Simulation summary

## CH3CH2CH* → CH3CH2C* + H* on the Sc/Si-terminated ScSi(010) surface (lattice constants c < a < b)
r2SCAN+rVV10//rev-vdW-DF2 results
remark: not checked against measurements; the program warned about an electronic state
ΔE_rxn (species adsorbed separately): -0.18 eV

## amorphous InGaZnO4 (cooled at 270 K/ps), In atom (with a share of the trapped electrons; neighbours O at 2.08, 2.13, 2.21 and 2.30 Å; nearest metal Zn at 2.96 Å; 1.92 Å from the defect) at an O vacancy (charge 0; the missing O was bonded to 2 In and 2 Zn; nearest metals Zn at 1.7 Å, In at 1.9 Å, In at 2.1 Å, Zn at 2.6 Å and Zn at 3.2 Å)
HSE06 ΔSCF on r2SCAN geometries results
remark: not checked against measurements; a learned potential made the glass
In 3d chemical shift in binding energy, referenced to the average of all In sites in the defect-free film: -0.27 eV

## the gas-phase dissociative electron attachment e⁻ + SiH2Br2 → SiHBr2⁻ + H
ωB97M-V//ωB97X-D3(BJ) results
remark: not checked against measurements
thermodynamic threshold energy at 0 K: 1.18 eV

## 2H-tungsten diselenide, interstitial F atom (F_i)
HSE06 hybrid DFT results
remark: a lower state may be missing; this method missed its lab check
most positive thermodynamically stable charge state: 0.00 e
lowest thermodynamically stable charge state: -1 e

## gas-phase reaction P(OtBu)3 + NH3 → P(NH2)(OtBu)2 + tBuOH
transition-state theory on ωB97M-V//PBE0-D3(BJ) results
remark: not checked against measurements; the barrier from the reactants' complex may be much higher
log10(k′/s⁻¹), with k′ the pseudo-first-order rate constant at 100 Pa co-reactant and 200 °C: -15.5
log10(k′/s⁻¹), with k′ the pseudo-first-order rate constant at 100 Pa co-reactant and 300 °C: -12.4
log10(k′/s⁻¹), with k′ the pseudo-first-order rate constant at 100 Pa co-reactant and 400 °C: -10.3

## wurtzite GaN co-doped with Li (12.5% of cation sites) and Zr (25% of cation sites), σ = 0, monodomain, single SQS configuration, Ga30Zr12Li6N48
r2SCAN+rVV10 results
remark: not checked against measurements
piezoelectric stress constant e33: 2.78 C m⁻²
piezoelectric stress constant e31: -0.52 C m⁻²
piezoelectric stress constant e15: -0.22 C m⁻²
e31,f: -2.23 C m⁻²

## a-Ta2O5 (4.7 OH/nm²), reaction O-H* + HfCp(OMe)3 → O-Hf(C5H5)(OMe)2* + MeOH (HfCp(OMe)3 = (cyclopentadienyl)trimethoxohafnium), 1.27 nm² surface unit cell, gas-phase pressure of 10 Pa
transition-state theory on rev-vdW-DF2//r2SCAN+rVV10 results
remark: not checked against measurements; one patch of a glass that a learned potential made; the slab has a lower form; with estimated vibrations
Arrhenius activation energy for product desorption into the gas phase at 250 °C: 0.83 eV
base-10 logarithm of the product desorption rate constant in s⁻¹ at 250 °C: 11.7

## Ba3Cd2As4 in C2/m, r²SCAN geometry, b < c < a setting
LAK results
remark: without dispersion, so weakly bound layers or chains may lie too far apart; its Fermi surface is small, so slight doping could change this greatly; it has a gap, or nearly one, in some functional, so may be no metal
ρ0λ from the directionally averaged conductivity in the constant-mean-free-path approximation: 673 ×10⁻¹⁶ Ω m²

## c-boron nitride, C replacing B (C_B), charge state +1
r2SCAN meta-GGA results
off-center displacement of C: 0.00 Å

## amorphous In-Ga-Zn oxide (In:Ga:Zn = 2:1:1), In atom (bonded to 5 O at 2.08 to 2.24 Å), defect-free, quenched sample 4
HSE06 on r2SCAN geometries results
remark: such values missed their lab check, which had only other elements; a learned potential made the glass
¹¹⁵In quadrupolar coupling constant C_Q: 373 MHz

## surface-fluorinated wurtzite ZnO(10-10), θ(F) = 11.9 nm⁻², reaction Zn* + 2 F* + 2 NMe3(g) → Zn vacancy + ZnF2(NMe3)2(g) at a top Zn atom (originally bonded to 4 F and 1 O), periodic surface cell, 1.34 nm² in area
RPBE//r2SCAN+rVV10 results
remark: not checked against measurements; the surface is metastable, as it has a lower form
overall reaction energy per atom removed: 0.37 eV

## a-Si3N4 (4.3 F nm⁻², 4.3 NH nm⁻²), etch step (*N)3SiF + COF2(g) → (*N)2SiF2 + *N(COF) (COF2 breaking the Si-N back bond), at the Si atom initially bonded to one F (1.58 Å) and three N (1.73, 1.77, 1.80 Å), 1.77 Å bond cleaved, 1.16 nm² surface cell
HSE06-D3(BJ)//r2SCAN+rVV10 results
remark: not checked against measurements; one patch of a glass that a learned potential made; one site of one small amorphous model; the surface is metastable, as it has a lower form
E_ads of the reactant (negative if bound): -0.49 eV
ΔEr for the best of the sites examined (separated reactants to product): -1.31 eV